Relaxed structures from a DFT study of Mg on In's site near the interface of amorphous HfO2 on amorphous In3GaZn2O8

They can include metastable forms and reference structures, such as a clean host or a free molecule. Learned potentials proposed many of the starting structures, and made any amorphous part.

A periodic cell (Ga20Hf80In59MgO320Zn40, charge -1), relaxed in HSE06:
520
Lattice="11 11 0 -11 11 0 0 0 26.6804" pbc="T T T"
O 4.329 5.794 0.334
In 1.716 9.257 0.262
O 4.334 16.777 0.319
In 1.727 20.232 0.265
O 5.057 11.034 0.538
O -5.99 11.06 0.525
O -7.504 8.297 0.717
O 3.478 8.301 0.725
Ga 0.829 4.075 0.755
Ga 0.766 15.029 0.761
O -0.503 5.385 0.919
Mg -1.256 12.685 0.867
O -0.528 16.377 0.906
In -1.362 1.828 0.956
O 0.44 7.757 1.095
Zn -5.981 12.911 1.114
Zn 5.032 12.894 1.119
O 0.425 18.767 1.106
O -3.971 5.319 1.421
Zn -4.093 7.407 1.41
Zn 6.909 7.415 1.434
O -3.97 16.338 1.434
O -3.609 9.674 1.453
O 7.427 9.674 1.471
O -2.135 7.372 1.57
O -2.136 18.367 1.58
In -1.41 9.433 1.783
In -1.394 20.405 1.796
O 0.592 2.584 1.908
O 0.702 10.19 1.903
In -9.104 11.936 1.93
O 0.556 13.571 1.918
O 1.918 16.06 1.946
O 0.694 21.206 1.891
O 1.934 5.063 1.972
In -6.102 9.546 1.959
In 4.835 9.536 1.972
In 1.857 11.954 1.97
In 3.657 6.541 2.115
Zn -3.712 11.532 2.079
In 3.656 17.541 2.094
In -2.11 5.279 2.349
Zn 7.202 11.43 2.272
Ga 0.731 6.46 2.404
O -1.735 11.438 2.424
O -7.468 13.164 2.442
O 3.542 13.157 2.445
Zn 5.922 15.148 2.432
Zn -5.07 15.158 2.431
In -2.108 16.254 2.373
Ga 0.732 17.452 2.4
O 9.226 11.42 2.483
O -4.584 13.315 2.495
O 6.44 13.303 2.504
O -1.832 3.219 2.778
O -5.619 7.633 2.751
O 5.374 7.644 2.768
O -7.888 10.41 2.917
O 3.1 10.417 2.941
O -1.842 14.251 2.891
Zn 2.99 14.838 3.247
Zn 3.018 3.831 3.28
O 2.111 7.357 3.28
O 2.118 18.357 3.264
O 4.599 5.053 3.447
O 4.59 16.049 3.434
O 5.76 10.732 3.549
O -5.207 10.758 3.507
O -0.514 5.979 3.655
In 1.514 9.251 3.699
O -0.514 17.011 3.656
In 1.53 20.251 3.687
Zn -6.78 11.85 3.835
O -0.758 9.105 3.88
Zn 4.189 11.859 3.856
O -0.749 20.119 3.889
In -0.005 3.366 4.002
Zn -3.263 13.428 3.958
Zn 7.752 13.446 3.967
In -0.022 14.338 4.003
O -3.113 5.639 4.239
O 0.641 1.298 4.314
O 0.676 12.267 4.298
O -3.109 16.663 4.266
In -1.08 11.147 4.457
In 9.926 11.131 4.524
In -5.251 6.596 4.656
In 5.766 6.594 4.67
In -1.789 7.406 4.655
In -1.782 18.41 4.665
O 1.839 3.999 4.766
O 1.83 14.996 4.75
O -3.744 8.113 4.868
O 7.262 8.126 4.875
O -2.996 11.693 4.951
O 7.996 11.694 4.95
In -4.378 9.971 5.274
In 6.609 9.961 5.321
O -7.546 12.321 5.492
O 3.45 12.323 5.521
O -1.204 3.691 5.644
O 3.815 6.915 5.678
O -9.175 9.294 5.739
O 1.822 9.302 5.75
O -3.933 14.107 5.691
O 7.058 14.107 5.684
O -1.171 14.71 5.686
O 3.813 17.907 5.673
Ga -2.916 4.666 5.851
Ga -2.894 15.656 5.855
In 2.595 5.268 6.221
In -9.485 12.12 6.249
In 2.583 16.258 6.207
O -4.692 5.527 6.346
O -6.279 9.715 6.292
O 4.718 9.716 6.326
In 1.503 12.098 6.253
O -4.697 16.52 6.357
O -1.12 7.901 6.544
Ga -7.663 8.474 6.506
Ga 3.33 8.475 6.518
O -0.388 11.03 6.507
O 10.635 11.022 6.531
O -1.115 18.914 6.555
Ga -6.754 11.407 6.893
Ga 4.239 11.41 6.923
In -3.384 12.427 6.944
Zn -5.494 14.606 6.867
Zn 5.497 14.604 6.867
Zn 0.271 9.173 6.955
In 7.61 12.436 6.955
Zn 0.299 20.162 6.973
O -3.603 10.363 7.19
O 7.416 10.373 7.208
O -5.449 12.576 7.393
O 5.551 12.58 7.403
O 3.825 4.255 7.491
O -2.202 5.297 7.462
O 1.014 5.502 7.488
O 3.825 15.266 7.486
O -2.216 16.303 7.482
O 1.021 16.505 7.496
In -0.434 3.965 7.663
In -0.427 14.968 7.679
O 0.838 2.241 7.919
Ga -1.863 7.03 7.939
O -8.273 11.284 7.902
O 2.718 11.275 7.921
O 0.835 13.229 7.924
Ga -1.858 18.035 7.944
O -1.93 2.305 8.071
O -1.939 13.3 8.082
Zn -4.646 6.055 8.165
Zn -4.622 17.044 8.174
O 2.816 19.111 8.243
O 2.816 8.101 8.253
In -0.709 11.572 8.558
In 10.295 11.57 8.567
O -3.472 7.549 8.739
O 7.533 7.555 8.746
O -4.675 15.076 8.817
O 6.325 15.084 8.808
O 0.459 9.754 8.851
O 0.471 20.755 8.865
Zn 1.467 6.716 8.976
Zn 1.474 17.719 8.977
In -3.983 9.661 9.074
In 7.024 9.655 9.088
O -0.602 7.01 9.286
O -0.597 18.011 9.292
Zn -5.592 12.32 9.399
Zn 5.418 12.323 9.417
Zn -8.874 12.925 9.353
Zn 2.125 12.913 9.356
In 4.299 4.463 9.533
In -8.382 9.785 9.517
In 2.595 9.771 9.527
In 4.294 15.463 9.531
O -6.004 10.387 9.574
O 5.015 10.391 9.577
In -2.986 3.359 9.745
O -1.977 10.032 9.728
O 9.029 10.036 9.736
O -3.728 12.24 9.732
O 7.284 12.26 9.73
In -2.988 14.347 9.746
O -0.972 4.227 9.79
O -5.742 6.417 9.825
O 5.267 6.412 9.831
O -0.969 15.224 9.796
O -7.023 13.455 9.888
O 3.976 13.454 9.888
O 2.656 5.648 10.248
Ga -0.513 8.793 10.25
O 2.655 16.644 10.251
Ga -0.502 19.791 10.257
O -0.582 1.19 10.519
O -0.586 12.183 10.518
O 1.314 8.033 10.702
O -8.69 11.439 10.736
O 2.309 11.433 10.744
O 1.322 19.02 10.71
Ga -1.208 5.895 10.775
Ga -1.205 16.894 10.779
In -4.005 7.048 10.976
In 7.001 7.045 10.984
In 3.776 7.17 11.131
O -4.367 9.066 11.147
In 3.766 18.174 11.131
O 1.641 2.955 11.184
O -3 5.262 11.162
O 6.636 9.062 11.161
In -2.489 11.568 11.245
In 8.515 11.578 11.248
O 1.64 13.95 11.187
O -2.995 16.259 11.167
O -1.847 7.653 11.322
O -1.843 18.653 11.327
O -7.436 9.138 11.543
O 3.566 9.134 11.537
Ga -5.846 10.123 11.534
Ga 5.155 10.122 11.536
In -0.396 3.02 11.579
In -0.398 14.015 11.578
O -2.489 2.702 11.767
Zn -10.248 11.375 11.843
Zn 0.746 11.374 11.845
O -2.494 13.694 11.765
In -7.444 12.912 11.92
In 3.554 12.911 11.922
O 4.035 4.056 12.118
In 2.027 4.773 12.104
O -0.209 9.677 12.08
O 4.034 15.054 12.119
In 2.025 15.771 12.106
O -0.202 20.677 12.082
O -0.131 5.225 12.163
O -5.586 11.874 12.226
O 5.416 11.875 12.223
O -0.132 16.222 12.168
O -5.601 6.741 12.542
O 5.403 6.74 12.547
In 1.315 8.314 12.777
In 1.317 19.312 12.783
Zn -2.96 4.206 12.903
Zn -2.959 15.2 12.904
O -2.945 10.69 13.024
O 8.06 10.696 13.025
In -1.886 8.788 13.079
In -1.884 19.791 13.08
O -0.174 1.507 13.156
O 2.591 6.587 13.162
O -0.174 12.509 13.158
O 2.592 17.584 13.169
Ga 4.97 5.088 13.275
Ga 4.967 16.09 13.273
O -8.384 12.002 13.561
O 2.619 12.006 13.566
O -5.796 9.851 13.675
O 5.203 9.853 13.673
O -4.612 15.089 13.804
O 6.388 15.092 13.801
O 1.228 3.926 13.949
O -0.306 7.484 13.854
O -0.306 18.483 13.858
Zn -5.133 8.042 13.978
Zn 5.869 8.045 13.98
O 1.23 14.928 13.954
O -3.273 7.737 14.099
O 7.729 7.747 14.108
Hf -4.641 11.412 14.211
Hf 6.36 11.412 14.212
Zn -7.627 10.366 14.332
Zn 3.373 10.367 14.332
O -1.806 4.591 14.413
Hf -0.03 5.575 14.368
O -1.807 15.59 14.417
Hf -0.032 16.573 14.372
O -8.766 8.765 14.646
O 2.235 8.767 14.639
Hf 1.192 2.027 14.685
Zn -1.209 11.732 14.701
Zn 9.79 11.73 14.698
Hf 1.192 13.028 14.687
O 4.317 5.302 15.01
O 4.317 16.301 15.01
O -5.788 12.924 15.1
O 5.213 12.924 15.098
Hf 3.13 7 15.34
Hf 3.128 17.996 15.344
O -10.505 10.95 15.394
O 0.495 10.951 15.393
O -2.924 11.457 15.387
O 8.077 11.452 15.391
Zn -2.711 6.718 15.574
Zn -2.712 17.721 15.579
O -0.556 2.438 15.661
O -6.11 7.974 15.672
O 4.892 7.977 15.674
O -0.555 13.442 15.665
O 1.484 5.913 15.811
Hf -5.179 14.898 15.779
Hf 5.823 14.897 15.775
O 1.481 16.912 15.82
O -0.991 5.95 16.248
O -5.131 10.767 16.19
O 5.867 10.768 16.187
O -8.537 13.375 16.232
O 2.464 13.378 16.234
O -7.876 10.718 16.29
O 3.123 10.718 16.289
O -0.995 16.951 16.252
Hf -1.74 3.864 16.435
O -4.047 5.45 16.387
O -3.516 13.81 16.391
O 7.487 13.809 16.387
Hf -1.744 14.865 16.44
O -4.048 16.452 16.389
Hf -9.624 9.74 16.681
Hf 1.375 9.74 16.681
Hf -6.653 12.212 16.854
Hf 4.345 12.213 16.851
O -3.359 7.938 17.064
O 7.642 7.939 17.073
O 2.477 7.832 17.248
Hf -5.189 8.932 17.201
Hf 5.812 8.937 17.204
Hf -3.215 11.92 17.318
Hf 7.787 11.921 17.319
O -6.337 14.389 17.344
O 4.668 14.391 17.343
O 2.48 18.831 17.258
O -0.204 8.293 17.38
O -0.206 19.293 17.388
O 0.146 4.115 17.593
Hf 0.651 6.42 17.639
O 0.138 15.118 17.599
Hf 0.645 17.418 17.647
O -1.531 10.693 17.669
O 9.47 10.692 17.674
Hf 2.027 3.318 17.913
Hf 2.016 14.32 17.913
O -1.75 2.087 18.244
O -2.358 4.663 18.212
O -1.754 13.087 18.244
O -2.364 15.664 18.218
Hf -1.957 8.814 18.343
O -5.048 12.274 18.335
O 5.947 12.274 18.328
Hf -3.914 6.023 18.352
O -5.687 7.393 18.434
O 5.312 7.4 18.437
Hf -3.914 17.028 18.355
Hf -1.958 19.815 18.353
O -6.503 9.895 18.527
O 4.499 9.902 18.529
O -3.78 10.023 18.52
O 7.221 10.029 18.526
O -9.71 10.681 18.475
O 1.29 10.679 18.473
O 2.188 5.19 18.704
O -7.632 12.888 18.683
O 3.365 12.894 18.682
O 2.183 16.189 18.708
O 0.903 2.143 19.126
O 0.899 13.14 19.123
Hf -0.509 0.575 19.232
Hf -0.513 11.575 19.231
O -5.028 15.819 19.32
O 5.985 15.809 19.327
Hf -0.94 3.686 19.433
Hf -7.371 8.15 19.407
Hf 3.634 8.158 19.413
Hf -0.949 14.686 19.441
O -0.303 5.887 19.5
O -2.644 7.193 19.495
Hf -5.748 14.002 19.463
Hf 5.243 13.998 19.455
O -0.311 16.888 19.508
O -2.649 18.195 19.51
O 1.523 7.734 19.752
O 1.515 18.731 19.758
O -0.977 9.497 19.993
Hf -5.106 10.694 20.032
Hf 5.896 10.704 20.036
O -0.979 20.503 20.001
Hf -8.497 11.687 20.099
Hf 2.498 11.689 20.096
O 6.827 13.444 20.519
O -4.17 13.471 20.538
Hf 1.541 5.792 20.634
Hf 1.532 16.788 20.64
O -1.159 1.954 20.704
O -2.282 4.504 20.724
O 3.637 6.562 20.659
O -8.281 9.724 20.747
O 2.721 9.73 20.749
O -6.477 12.039 20.729
O 4.516 12.041 20.73
O -1.165 12.95 20.703
O -2.286 15.502 20.735
O 3.633 17.558 20.659
O -5.934 9.027 20.909
O 5.068 9.035 20.911
O 0.494 4.005 21.029
O -10.358 11.196 21.003
O 0.639 11.195 21
O 0.49 15.002 21.029
Hf -1.687 6.344 21.136
Hf 0.712 9.085 21.192
O -6.704 14.694 21.156
O 4.302 14.694 21.159
Hf -1.696 17.338 21.153
Hf 0.709 20.084 21.196
O -3.672 10.632 21.371
O 7.32 10.633 21.389
O -8.692 12.933 21.722
O 2.301 12.933 21.721
O 0.118 6.986 21.875
O 0.109 17.987 21.884
Hf -3.493 14.493 22.04
Hf 7.49 14.496 22.003
Hf 0.327 2.159 22.081
O -2.944 7.605 22.092
Hf 0.316 13.151 22.092
O -2.945 18.605 22.114
Hf 4.396 5.497 22.241
Hf 4.393 16.497 22.243
O -4.587 5.215 22.392
O -4.589 16.21 22.402
O 2.263 5.642 22.535
O 2.257 16.645 22.538
Hf -7.103 9.146 22.605
Hf 3.903 9.152 22.611
Hf -2.776 9.521 22.654
Hf 8.214 9.523 22.672
Hf -6.831 13.154 22.664
Hf 4.149 13.157 22.668
O 1.968 8.57 22.822
O -0.764 9.399 22.783
O 1.961 19.567 22.823
O -0.77 20.407 22.8
O -2.134 5.356 23.067
O -6.799 11.041 23.118
O 4.205 11.049 23.13
O -2.146 16.34 23.089
O -2.109 2.622 23.283
O -6.216 7.377 23.272
O 4.789 7.383 23.273
O -4.797 13.355 23.274
O 6.194 13.366 23.262
O -2.078 13.594 23.296
O 4.041 4.053 23.643
O 4.033 15.056 23.647
O 0.6 0.686 23.721
O 0.589 11.687 23.716
O 0.421 3.257 23.816
Hf -3.718 6.583 23.804
Hf 1.355 6.873 23.825
O 0.444 14.258 23.811
Hf -3.726 17.581 23.815
Hf 1.343 17.871 23.829
O -3.704 8.637 24.248
O -2.379 10.895 24.244
O 8.62 10.914 24.25
O 7.281 8.65 24.266
Hf -1.288 4.226 24.562
O -7.788 12.831 24.564
O 3.212 12.84 24.573
Hf -1.26 15.185 24.581
Hf -0.479 10.246 24.689
Hf -3.449 12.689 24.712
Hf 7.539 12.704 24.674
Hf -0.482 21.255 24.694
O -7.255 9.207 24.845
O -0.052 5.912 24.908
O 3.751 9.218 24.854
O -4.867 11.183 24.93
O 6.139 11.201 24.946
O -0.073 16.916 24.909
O -5.229 5.819 24.997
O 5.752 5.817 25.009
O 2.817 6.319 25.043
O 2.806 17.308 25.046
O 0.601 8.506 25.233
O 0.596 19.516 25.238
Hf 1.169 1.91 25.259
Hf -6.873 11.123 25.268
Hf 4.128 11.136 25.28
Hf 1.147 12.895 25.282
O -2.995 14.528 25.45
O -2.973 3.511 25.485
O -2.558 6.231 25.472
O -2.592 17.273 25.494
Hf 3.848 4.357 25.609
Hf -6.503 7.396 25.587
Hf 4.494 7.409 25.6
Hf 3.809 15.336 25.615
Hf -3.683 9.894 26.052
Hf 7.301 9.899 26.077
O -0.159 0.586 26.189
O -0.409 3.129 26.206
O -1.692 9.136 26.21
O -0.128 11.524 26.193
O -0.428 14.069 26.193
O -1.694 20.16 26.22
O 2.159 3.524 26.277
Zn -4.263 4.682 26.304
O 2.136 14.509 26.295
Zn -4.234 15.701 26.317
Hf -0.956 7.115 26.367
O -5.743 14.215 26.418
O 5.243 14.204 26.419
Hf -0.975 18.109 26.375
O -4.945 8.302 26.532
O -8.637 11.296 26.497
O 2.394 11.307 26.525
O 6.051 8.313 26.557
O -3.024 11.923 26.626
O 7.956 11.97 26.631
